Calculated properties

When Ca1 Mg2 S5 Sn2(100) (No. 139) (6.0 Å film) is calculated with PET-MAD-S 1.6 (machine-learned potential), the surface formation energy is 0.8 J/m^2.
When C1 Hf2 Si1(100) (No. 31) (6.4 Å film) is calculated with DFT (PBEsol), the work function φ is 4.1 eV.
When a free-standing 2D crystal of Pt1 S2 Se2 Sn1 (No. 6) (1 layer) is calculated with PBE+D3(BJ), the harmonic average of the effective mass of holes over crystal directions is 0.398 m0.
We ran SevenNet-0 (machine-learned potential) on Cd2 Mg1 O5 Zn2 (No. 8) and found that its ΔH_f is -1.5 eV atom⁻¹.